With r²SCAN+rVV10, we obtain for initially bare β-Si3N4(10-10), after adsorbing 2.3 HF per nm² (1.32 nm² cell) (remark: a rebuilt layer, which a real surface needn't reach) a highest occupied energy level in the top half of the slab with respect to vacuum of -5.77 eV and a lowest unoccupied state in the upper half of the slab, referenced to the vacuum level of -2.74 eV.
With r²SCAN+rVV10, we obtain for initially bare α-Al2O3(0001), after replacing 2.9 O per nm² by 2 Br each (1.37 nm² cell) (remark: a rebuilt layer, which a real surface needn't reach) a highest occupied energy level in the top half of the slab with respect to vacuum of -7.67 eV and a lowest unoccupied state in the upper half of the slab, referenced to the vacuum level of -3.91 eV.
Calculations on initially clean monoclinic ZrO2(-111) with 5.3 HBr per nm² adsorbed (1.33 nm² surface cell) with r²SCAN+rVV10 (remark: a rebuilt layer, which a real surface needn't reach) yield a highest occupied energy level in the top half of the slab with respect to vacuum of -7.27 eV and a lowest unoccupied state in the upper half of the slab, referenced to the vacuum level of -4.07 eV.
Calculations on the surface obtained by adsorbing 5.2 HBr per nm² on the bare (101) face of anatase TiO2 (1.16 nm² surface cell) with r²SCAN+rVV10 yield a highest occupied energy level in the top half of the slab with respect to vacuum of -7.31 eV and a lowest unoccupied state in the upper half of the slab, referenced to the vacuum level of -5.77 eV.
Calculations on rearranged clean β-Ga2O3(010) following O → 2 Cl substitution at 5.1 sites/nm² (1.37 nm² surface cell) with HSE06//r²SCAN+rVV10 (remark: a rebuilt layer, which a real surface needn't reach) yield a highest occupied energy level in the top half of the slab with respect to vacuum of -8.78 eV and a lowest unoccupied state in the upper half of the slab, referenced to the vacuum level of -4.07 eV.
Calculations on HCl-adsorbed a-HfO2 (15.1 HCl/nm², initially bare surface) (1.20 nm² surface cell) with r²SCAN+rVV10 (remark: a rebuilt layer, which a real surface needn't reach; one patch of a glass that a learned potential made) yield a highest occupied energy level in the top half of the slab with respect to vacuum of -7.97 eV and a lowest unoccupied state in the upper half of the slab, referenced to the vacuum level of -3.79 eV.
Calculations on (2×1)-reconstructed Si(100) with one H on every dimer atom after H→F exchange of 0.8 per nm² (1.18 nm² surface cell) with HSE06//r²SCAN+rVV10 (remark: r2SCAN+rVV10 missed its lab check on level shifts) yield a highest occupied energy level in the top half of the slab with respect to vacuum of -5.65 eV and a lowest unoccupied state in the upper half of the slab, referenced to the vacuum level of -3.81 eV.
With HSE06//r²SCAN+rVV10, we obtain for initially bare amorphous InGaZnO4, after replacing 7.7 O per nm² by 2 Cl each (1.16 nm² cell) (remark: a rebuilt layer, which a real surface needn't reach; one patch of a glass that a learned potential made) a highest occupied energy level in the top half of the slab with respect to vacuum of -9.21 eV and a lowest unoccupied state in the upper half of the slab, referenced to the vacuum level of -4.91 eV.
With HSE06//r²SCAN+rVV10, we obtain for initially bare AlN(10-10), after adsorbing 4.3 HCl per nm² (0.93 nm² cell) a highest occupied energy level in the top half of the slab with respect to vacuum of -8.06 eV and a lowest unoccupied state in the upper half of the slab, referenced to the vacuum level of -3.00 eV.
With r²SCAN+rVV10, we obtain for fluorinated rutile SnO2(110), with 4.7 terminal F and 4.7 bridging F per nm², after adsorbing 1.6 HF per nm² (1.29 nm² cell) (remark: sensitive to the slab's thickness) a highest occupied energy level in the top half of the slab with respect to vacuum of -9.95 eV and a lowest unoccupied state in the upper half of the slab, referenced to the vacuum level of -7.77 eV.
With r²SCAN+rVV10, we obtain for initially bare Si0.5Ge0.5(100), with buckled dimers (p(2×2)), after adsorbing 13.1 F per nm² (1.23 nm² surface cell) (remark: a rebuilt layer, which a real surface needn't reach; one random arrangement of the alloy; this method missed its lab check on level shifts) a highest occupied energy level in the top half of the slab with respect to vacuum of -6.46 eV and a lowest unoccupied state in the upper half of the slab, referenced to the vacuum level of -5.52 eV.
With r²SCAN+rVV10, we obtain for 4H-SiC(0001), with one H on each top Si atom, after adsorbing 4.1 HCl per nm² (0.98 nm² surface cell) (remark: a rebuilt layer, which a real surface needn't reach; on the hexagonally stacked one of this polytype's two terraces; this method missed its lab check on level shifts) a highest occupied energy level in the top half of the slab with respect to vacuum of -6.82 eV and a lowest unoccupied state in the upper half of the slab, referenced to the vacuum level of -3.82 eV.